rev-vdW-DF2 gives AlH(CH3)2 adsorbed on Al-terminated Al3Ta(110) precovered with 8.6 Cl per nm² (1.4 nm² cell) (remark: the surface itself rearranges; the layer rearranges into a lower form than its reference; the layer has a lower arrangement that the search missed; may include a further rebuilding of the surface) a minimum Al(ads)-Al(surf) bond distance of 2.91 Å, a smallest bond length between Al of the adsorbate and Ta of the surface of 3.05 Å, a smallest bond length between H of the adsorbate and Ta of the surface of 1.87 Å, a d_max(Al-C) within the adsorbate of 2.00 Å and a r(Al–H) within the adsorbate of 1.92 Å.

rev-vdW-DF2 gives AlH(N(CH3)2)2 adsorbed on Al-terminated Ni2Al3(10-11) a minimum Al(ads)-Al(surf) bond distance of 2.56 Å, a smallest bond length between N of the adsorbate and Al of the surface of 2.02 Å, a d_max(Al-N) within the adsorbate of 2.01 Å, a d_max(C-N) within the adsorbate of 1.49 Å and a r(Al–H) within the adsorbate of 1.61 Å.